Calculated properties

Bi2AsS2 [P-1] was studied in G0W0 with spin-orbit coupling, where its computed energy band gap equals 0.9 eV.
Within r2SCAN+D4, silicon monotelluride [Pnma] is found to have a computed energy band gap of 0.1 eV. Experiment gives SiTe (amorphous) an optical gap of 1.24 eV (mobility edge to mobility edge transition, pump-probe reflectivity).
BeSO4 [I-4] was studied in HSE06, where its computed energy band gap equals 9.1 eV.
MgCd4O5 [P3m1] (start: HSE06) was studied in GW (G₀W₀@HSE06), where its computed energy band gap equals 1.7 eV.